DFT results

orthorhombic NiAg₄ (space group Immm, No. 71) | SevenNet-l3i5 (machine-learned potential) (remark: without LO-TO splitting) | highest zone-center phonon: 188 cm-1
cubic MnRu₂Zn (space group Fm3̄m, No. 225) | MACE-MPA-0 (machine-learned potential) (remark: not the ground state; without LO-TO splitting) | highest zone-center phonon: 226 cm-1
Sc2SbSe (space group R-3m) | GAM (remark: without LO-TO splitting) | highest zone-center phonon: 204 cm-1
hexagonal MnCoP (space group P6̄2m, No. 189) | DFT (PBEsol) (remark: without LO-TO splitting) | highest zone-center phonon: 436 cm-1
Mo3Nb7 (space group C2/m) | SevenNet-l3i5 (machine-learned potential) (remark: without LO-TO splitting) | highest zone-center phonon: 240 cm-1
tetragonal NbTaGe (space group I4/mmm, No. 139) | PET-OMat-S (machine-learned potential) (remark: without LO-TO splitting) | highest zone-center phonon: 243 cm-1
rhombohedral ZnInPS (space group R3m, No. 160) | r2SCAN meta-GGA (remark: without LO-TO splitting) | highest zone-center phonon: 348 cm-1
tetragonal Pb₃CdS₄ (space group P4/mmm, No. 123) | DFT-LDA (remark: without LO-TO splitting) | highest zone-center phonon: 280 cm-1
monoclinic La₂SiO₅ (lanthanum monosilicate) (space group C2/c, No. 15), -3% biaxial strain in the (001) plane | r2SCAN meta-GGA (remark: without LO-TO splitting) | highest zone-center phonon: 969 cm-1
tetragonal PtPdGeSi (space group P4mm, No. 99) | HSE06 hybrid DFT (remark: without LO-TO splitting) | highest zone-center phonon: 330 cm-1
Ti2Nb2WRu3 (space group P4mm) | HSE06 hybrid DFT (remark: without LO-TO splitting) | highest zone-center phonon: 367 cm-1
Co2Pd2Ni3 (space group R3m) | SevenNet-l3i5 (machine-learned potential) (remark: without LO-TO splitting) | highest zone-center phonon: 343 cm-1